Simulation summary

vacancy-compensated Li-doped Pca2₁ HfO<sub>2</sub>, Li on 6.25% of cation sites and vacancies on 4.69% of O sites, zero external stress, random alloy modelled by one Hf<sub>30</sub>Li<sub>2</sub>O<sub>61</sub> SQS | r²SCAN+rVV10 (remark: not checked against measurements) | mean optical permittivity: 4.55
Si<sub>0.75</sub>Ge<sub>0.25</sub>(001) channel strained to Si with HfO<sub>2</sub>/SiO<sub>2</sub> as gate dielectric, Si atom (bonded to 3 Si at 2.30 to 2.33 Å; 2.6 Å from the defect's centre; 4.6 Å into the Si0.75Ge0.25 from the Si0.75Ge0.25/SiO2 interface at the channel's upper face) at C on Si's site with added H (charge -1; 3.0 Å into the Si0.75Ge0.25 from the Si0.75Ge0.25/SiO2 interface at the channel's upper face) in a stack | PBEsol ΔSCF on HSE06 geometries (remark: atoms' shifts narrowly missed their lab check; one small model of the interface; the alloy is an ordered stand-in; the frozen core made Si's shifts 12% too large in test molecules) | core-level Si 2p binding-energy shift (relative to the mean line inside the Si0.75Ge0.25 without the defect): -1.16 eV | initial-state part of the Si 2p shift (relative to the mean line inside the Si0.75Ge0.25 without the defect): -1.25 eV | final-state (screening) part of the Si 2p shift (relative to the mean line inside the Si0.75Ge0.25 without the defect): 0.09 eV
reaction Ru(tmm)(CO)3* → Ru(CH2C(CH)CH2)(CO)3* + H* on Ru(10-15) precovered with 2.4 tmm per nm², 1.69 nm² cell, tmm: trimethylenemethane | RPBE//rev-vdW-DF2 (remark: a ligand is bound by another atom than usual; the barrier may be far too high, as the path may not begin at the reactant's lowest pose; the reactant is unbound in this method, so this means little) | activation barrier from the adsorbed reactant: 0.86 eV
OH-terminated α-Al<sub>2</sub>O<sub>3</sub>(0001) with 15.3 bridging OH nm⁻², band of the antisymmetric Hf-O stretch of O bonded to two Al and Hf (mixed with the Al-O stretch of O bonded to two Al and Hf; one mode per cell) at the reacting site after the step O-H* + O-Hf(OH)3* → (O)2Hf(OH)2* + H2O (earlier: HfCl4 binds at O-H and loses Cl as HCl, then H2O replaces the grafted group's Cl with OH, releasing HCl (three times)), 1.4 nm² surface cell | rev-vdW-DF2 (remark: not checked against measurements; the product may have lower forms; less sure, as it couples to atoms that were held) | infrared intensity (per cell, field normal to the surface): 21 km/mol
indium zinc oxide (amorphous, 2 In per 1 Zn), O atom (bonded to 3 In and 1 Zn; 3.24 Å from the defect) at an O vacancy holding two H (charge +2; as one H on metal and a hydroxyl; the missing O was bonded to 4 In; nearest metals In at 2.1 Å, In at 2.3 Å, In at 2.3 Å, In at 2.7 Å and Zn at 3.7 Å) | HSE06 on r²SCAN geometries (remark: such values missed their lab check; a learned potential made the glass) | quadrupole coupling C_Q of ¹⁷O: -2.14 MHz
amorphous indium gallium zinc oxide with an atomic ratio of In:Ga:Zn = 1:2:1, O atom (of a hydroxyl; neighbours Ga at 1.95 Å (which has 5 O), Zn at 1.97 Å (4 O); H at 0.990 Å; 0.99 Å from the defect) at interstitial H (charge +1; as a hydroxyl; nearest metals Zn at 2.2 Å, Zn at 2.6 Å, Ga at 2.7 Å, Ga at 2.8 Å and In at 2.9 Å) | LAK with a full core hole on r²SCAN geometries (remark: such values missed their lab check; a learned potential made the glass) | shift of the onset of the O K-edge absorption (relative to the same atom without the defect): 1.29 eV | shift of the centroid of the O K-edge absorption (relative to the same atom without the defect): 0.94 eV
ligand-exchange pathway from MoH<sub>2</sub>Cl<sub>2</sub> + SiH<sub>4</sub> to MoH<sub>3</sub>Cl + SiH<sub>3</sub>Cl in the gas phase | ωB97M-V on a saddle from the learned potential OrbMol-v2 (remark: not checked against measurements; DFT didn't confirm this saddle) | transition-state electronic energy relative to the separated reactants (triplet path): 50.9 kJ/mol
zirconium adatom on silver (100) | RPBE (remark: the same calculation in r2SCAN+rVV10 missed its lab check on metal adatoms) | adsorption energy from the free atom (negative if bound): -2.914 eV
sinoite (disilicon dinitride oxide), Si-site vanadium, μ<sub>tot</sub>(q = -1) = 2 μB, μ<sub>tot</sub>(q = -2) = 3 μB | HSE06 hybrid DFT (remark: such values missed their lab check) | relaxation energy (charge -1, from the geometry of charge -2): 1.10 eV | Huang Rhys factor (charge -1, from the geometry of charge -2): 23 | effective phonon energy (charge -1, along the -1/-2 configuration coordinate): 40 meV | relaxation energy (charge -2, from the geometry of charge -1): 1.00 eV | Huang Rhys factor (charge -2, from the geometry of charge -1): 22 | effective phonon energy (charge -2, along the -1/-2 configuration coordinate): 38 meV
amorphous InGaZnO4 of low density (5.24 g/cm³), O atom (neighbours Ga at 1.83 Å (which has 4 O), In at 2.06 Å (5 O), In at 2.08 Å (6 O); 2.65 Å from the defect) at an O vacancy holding one H (charge -1; as H on metal; the missing O was bonded to 1 In, 1 Ga and 1 Zn; nearest metals Ga at 1.5 Å, Zn at 1.7 Å, In at 2.3 Å, Zn at 3.0 Å and Zn at 3.3 Å) | r²SCAN ΔSCF (remark: not checked against measurements; a learned potential made the glass; it may ionize in a larger cell; metals trap two of the electrons, and in HSE06 such forms are almost never as stable as charge +1; without the cell's charged background, about 0.2 eV higher per unit of positive charge) | core-level O 1s binding-energy shift (relative to its element's mean in the defect-free film): 0.09 eV
CH3CH2CH2CH adsorbed on Al/Ru-terminated RuAl(110) | r²SCAN+rVV10//rev-vdW-DF2 (remark: the same calculation in rev-vdW-DF2 missed its lab check; some starts fell apart, so it may be short-lived; the slab's lower magnetic state isn't used) | formation energy (against CH4(g) and H2(g)): 2.34 eV
the gas-phase dissociative electron attachment e⁻ + AsMe2(NiPr2) → AsMe(NiPr2) + CH3⁻ | B2GP-PLYP-D3(BJ)//ωB97X-D3(BJ) (remark: not checked against measurements) | thermochemical threshold energy at 0 K: 2.59 eV
amorphous indium gallium zinc oxide with an atomic ratio of In:Ga:Zn = 5:1:3, In atom (bonded to 6 O; 3.01 Å from the defect) at an O vacancy with one H 3.7 Å away (charge +1; as H on metal; the missing O was bonded to 3 In and 1 Zn; the metals nearest to the vacant site are Zn at 1.6 Å, In at 2.1 Å, In at 2.6 Å, Zn at 3.0 Å and In at 3.0 Å) | LAK on r²SCAN geometries (remark: such values missed their lab check, which had only other elements; a learned potential made the glass) | quadrupole coupling C_Q of ¹¹⁵In: 187 MHz
gas-phase protolysis NbH3Cp2 + HI → NbH3CpI + CpH | PW6B95-D3(BJ)//ωB97X-D3(BJ) (remark: the same calculation in ωB97M-V missed its lab check on transition metals' reaction enthalpies) | reaction enthalpy at 298 K: 94.8 kJ/mol
amorphous indium gallium zinc oxide with an atomic ratio of In:Ga:Zn = 4:1:1, O atom (neighbours Zn at 1.91 Å (which has 4 O), In at 2.06 Å (5 O), In at 2.19 Å (4 O); 3.68 Å from the defect) at an O vacancy holding one H (charge -1; as H on metal; the missing O was bonded to 3 In and 1 Zn; nearest metals In at 1.9 Å, Zn at 2.2 Å, In at 2.3 Å, In at 2.5 Å and Ga at 3.2 Å) | LAK on r²SCAN geometries (remark: such values missed their lab check; a learned potential made the glass; it may ionize in a larger cell; metals trap two of the electrons, and in HSE06 such forms are almost never as stable as charge +1) | quadrupole coupling C_Q of ¹⁷O: 4.10 MHz | field-gradient asymmetry η: 0.47
ligand-exchange pathway from Sn(C<sub>2</sub>H<sub>5</sub>)Cl + Zn(C<sub>2</sub>H<sub>5</sub>)<sub>2</sub> to Sn(C<sub>2</sub>H<sub>5</sub>)<sub>2</sub> + Zn(C<sub>2</sub>H<sub>5</sub>)Cl in the gas phase | ωB97X-D3(BJ) | Sn-C distance (new bond in the first product): 2.18 Å | Sn-C Mayer bond order (new bond in the first product): 0.98 | Hirshfeld charge on the Sn in the first product: 0.32 e | Zn-Cl distance (new bond in the second product): 2.11 Å | Zn-Cl Mayer bond order (new bond in the second product): 1.02 | Hirshfeld charge on the Zn in the second product: 0.50 e